Computed values

| Compound | System | Method | Remark | Carbon-13 contact hyperfine coupling [MHz] | ¹³C anisotropic hyperfine parameter b (A∥ = a + 2b) [MHz] |
|---|---|---|---|---|---|
| 4H-SiC | vacant C site paired with a Ti substitutional on Si (VC–TiSi), 4H polytype, charge +1, spin 1/2, on the hexagonal site of C and the quasi-cubic site of Si, about Cs symmetry, nucleus: C with 4 Si at 1.86 to 1.89 Å, 3.64 Å from the atom with the most spin, mean of 2 alike | r2SCAN on HSE06 geometries | in a test radical the isotropic part was over 25% off the all-electron value | 13.7 | 2.70 |